DFT results

low-density amorphous structure of InGaZnO4 at 4.75 grams per cubic centimetre, metal with a share of the trapped electrons at an O vacancy (charge 0)
functional: HSE06 on r2SCAN geometries
remark: such values missed their lab check; a learned potential made the glass; some sites aren't minima in HSE06; some sites include a lasting rearrangement of the glass
size of the quadrupole coupling C_Q of ⁷¹Ga (mean over 16 sites where that is Ga): 19.1 MHz
size of the quadrupole coupling C_Q of ⁷¹Ga (lowest of 16 sites where that is Ga): 10.3 MHz
size of the quadrupole coupling C_Q of ⁷¹Ga (highest of 16 sites where that is Ga): 28.7 MHz
scatter (1σ) of the size of the quadrupole coupling C_Q of ⁷¹Ga (over 16 sites where that is Ga): 6.8 MHz